First-principles data

At the ωB97M-V//ωB97X-D3(BJ) level, gaseous Ir(MeCp) (name: (methylcyclopentadienyl)iridium) shows a Ir 6s share of the extra electron's orbital in the relaxed anion of 69 %, a Ir 5d share of the extra electron's orbital in the relaxed anion of 7 %, a C 2p share of the extra electron's orbital in the relaxed anion of 6 %, a share of the extra electron's orbital in the relaxed anion that lies outside the free atoms' occupied shells of 16 % and a root-mean-square radius of the extra electron's orbital in the relaxed anion of 2.1 Å.
At the ωB97M-V//ωB97X-D3(BJ) level, gaseous IrMe(CO) (name: carbonyl(methyl)iridium) shows a Ir 6s share of the extra electron's orbital in the relaxed anion of 50 %, a Ir 5d share of the extra electron's orbital in the relaxed anion of 44 %, a C 2p share of the extra electron's orbital in the relaxed anion of 4 % and a root-mean-square radius of the extra electron's orbital in the relaxed anion of 1.6 Å.